Simulation summary

formula; symmetry; system; method; remark; surface energy σ [J/m^2]
rhombohedral AlInCTe(11-20); R3m; film thickness 3.6 Å; DFT-PBE; -; 0.30
Li2MgPb; P63/mmc; (0001) surface, 17.3 Å film; RPBE; -; 0.21
CoPt2Ni; Pmmm; (110) surface, 6.4 Å film; SevenNet-0 (machine-learned potential); -; 1.85
wurtzite ZnS; P63mc; (11-20) surface, 7.6 Å film; DFT-PBEsol; -; 0.48
hexagonal InC(0001); P6₃/mmc; film thickness 7.5 Å; DFT-r2SCAN; doubtful: it includes the strain energy of another functional's geometry; 0.61
orthorhombic GeSiO₄(110); C222₁; film thickness 5.1 Å; optB88-vdW; doubtful: it includes the strain energy of another functional's geometry; 0.68
orthorhombic calcium selenite(110); Pnma; film thickness 7.8 Å; DFT-PBE; -; 0.41
orthorhombic Co₂MoTa₃(110); Fmm2; film thickness 8.6 Å; MACE-MPA-0 (machine-learned potential); -; 2.58
orthorhombic Ti₂SeS(100); Imm2; film thickness 6.6 Å; PET-MAD-S 1.6 (machine-learned potential); -; 1.44
orthorhombic MoW(010); Cmmm; film thickness 6.7 Å; MACE-MPA-0 (machine-learned potential); -; 3.04
monoclinic CoRuSi₄(110); C2/m; film thickness 7.1 Å; DFT-PBEsol; -; 2.02
monoclinic Al₂Sc₃N₅(100); C2/m; film thickness 6.9 Å; PET-MAD-S 1.6 (machine-learned potential); -; 2.09